DFT results

1. trigonal YAgZnP2 (space group P3m1), gap: HSE06, wavelength: 589, thickness: 500: r2SCAN calculated Kane energy at the minimum direct band gap 1.68 eV
2. chalcopyrite BeSnAs2 (space group I-42d), gap: HSE06, wavelength: 1550, thickness: 500: r2SCAN calculated Kane energy at the minimum direct band gap 0.00 eV
3. trigonal LaAgCdP2 (space group P3m1), gap: HSE06, wavelength: 589, thickness: 500: r2SCAN calculated Kane energy at the minimum direct band gap 1.88 eV